DFT results

As₂CsInK₂ (Ibam, orthorhombic) / r²SCAN+rVV10 / formation energy: -0.58 eV per atom